DFT results

According to r2SCAN with HSE06 band edges, Sn on Se's site in MgZn3Se4 (P-43m) (an ordered alloy) (remark: such peaks were too low in GaN) has a peak emission energy E<sub>em</sub> for electron capture at charge +1 (if radiative) of 0.57 eV.
According to r2SCAN+rVV10 with HSE06 band edges, the Ti<sub>i</sub> defect in 2H-molybdenum diselenide (remark: a lower state may be missing; such peaks were too low in GaN) has a PL peak position for radiative hole capture by the +1 charge state of 0.87 eV.
At the r2SCAN with HSE06 band edges level, the Pt<sub>Al</sub> defect in ordered Sc<sub>0.125</sub>Al<sub>0.875</sub>N (Cm) (chemically ordered alloy, 2a site, 4 N neighbors, mean bond length 1.91 Å) (remark: such peaks were too low in GaN) shows a PL peak position for radiative hole capture by the -1 charge state of 1.87 eV.
According to r2SCAN with HSE06 band edges, Rh on Ga's site in zinc-blende GaP (F-43m) (remark: such peaks were too low in GaN) has a PL peak position for radiative hole capture by the -1 charge state of 1.12 eV.
According to r2SCAN with HSE06 band edges, interstitial Fe in InAl3As4 (P-43m) (an ordered alloy) (remark: a lower state may be missing; such peaks were too low in GaN) has a PL peak position for radiative hole capture by the 0 charge state of 1.14 eV.
At the r2SCAN with HSE06 band edges + a polaron self-interaction correction level, Zr on Al's site in InAl3P4 (P-43m) (an ordered alloy) (remark: such peaks were too low in GaN; this method missed its lab check on levels) shows a PL peak position for radiative hole capture by the 0 charge state of 1.44 eV.
At the r2SCAN with HSE06 band edges level, the Cu<sub>i</sub> defect in rhombohedral perovskite lanthanum aluminate (remark: a lower state may be missing; such peaks were too low in GaN) shows a peak emission energy E<sub>em</sub> for electron capture at charge +2 (if radiative) of 1.83 eV.
According to r2SCAN with HSE06 band edges, the P<sub>Si</sub> defect in sinoite (disilicon dinitride oxide) (remark: an unsure finite-size correction; such peaks were too low in GaN; this method missed its lab check on levels) has a PL peak position for radiative hole capture by the -3 charge state of 4.17 eV.
According to r2SCAN+rVV10 with HSE06 band edges, the Gd<sub>Mo</sub> defect in 2H-molybdenum ditelluride (P6<sub>3</sub>/mmc) (remark: the carriers may be the host's own; such peaks were too low in GaN; this method missed its lab check on levels) has a peak emission energy E<sub>em</sub> for electron capture at charge 0 (if radiative) of 0.63 eV.